| formula | functional | remark | log10 of the pseudo-first-order rate coefficient (s⁻¹) at 200 °C under 100 Pa of the co-reactant | log10 of the pseudo-first-order rate coefficient (s⁻¹) at 300 °C under 100 Pa of the co-reactant | log10 of the pseudo-first-order rate coefficient (s⁻¹) at 400 °C under 100 Pa of the co-reactant |
|---|---|---|---|---|---|
| gas-phase reaction P(NEt2)3 + H2O → P(NEt2)2(OH) + HNEt2 | transition-state theory on PBE0-D3(BJ) | not checked against measurements; the barrier from the reactants' complex may be much higher | -12.9 | -10.3 | -8.5 |
| the gas-phase reaction Zn(iPr)2 + NH3 → Zn(iPr)(NH2) + C3H8 | transition-state theory on r²SCAN-D4//PBE0-D3(BJ) | not checked against measurements; the barrier from the reactants' complex may be much higher | -8.3 | -6.4 | -5.0 |